Q: What does harmonic transition-state theory on rev-vdW-DF2 give for the reaction SiH4* → SiH3* + H* on Si-terminated TaSi2(10-12) (remark: this method missed its lab check on barriers)?
A: The log10 of the forward rate constant in s⁻¹ (200 °C) is 13.0, the log10 of the forward rate constant in s⁻¹ (300 °C) is 13.1, the log10 of the forward rate constant in s⁻¹ (400 °C) is 13.1, the log10 of the backward rate constant in s⁻¹ (300 °C, per site at unit coverages) is 9.0 and the log10 of the reaction probability per collision from the gas (300 °C) is 0.0.

Task: estimate the harmonic transition-state theory on RPBE//rev-vdW-DF2 result for the reaction CH3C(CH2)N* → CH2C(CH2)N* + H* on Al-terminated θ-CuAl2(001) (remark: the surface itself rearranges).
Answer: log10 of the forward rate constant in s⁻¹ (200 °C) 2.1, log10 of the forward rate constant in s⁻¹ (300 °C) 3.9, log10 of the forward rate constant in s⁻¹ (400 °C) 5.2 and log10 of the backward rate constant in s⁻¹ (300 °C, per site at unit coverages) 2.8

Q: What does harmonic transition-state theory on rev-vdW-DF2 give for the splitting of an adsorbed Si$_2$ molecule into 2 Si adatoms on Rh(211) (remark: this method missed its lab check on barriers; an adsorbate's atoms are at most weakly bonded to each other; the barrier may be too low, as DFT didn't follow the whole path)?
A: The log10 of the forward rate constant in s⁻¹ (200 °C) is 7.2, the log10 of the forward rate constant in s⁻¹ (300 °C) is 8.2 and the log10 of the forward rate constant in s⁻¹ (400 °C) is 8.9.

Task: estimate the harmonic transition-state theory on RPBE//rev-vdW-DF2 result for the C$_6$H$_6$* → c-[CCHCHCHCHCH]* + H* step on the Mo(111) slab.
Answer: log10 of the forward rate constant in s⁻¹ (200 °C) 3.7, log10 of the forward rate constant in s⁻¹ (300 °C) 5.5, log10 of the forward rate constant in s⁻¹ (400 °C) 6.7, log10 of the backward rate constant in s⁻¹ (300 °C, per site at unit coverages) 5.8 and log10 of the reaction probability per collision from the gas (300 °C) -6.9